[DFT (r2SCAN)] BaAu10Al2 (#69): mean interband ε2 from 800 to 2500 nm = 55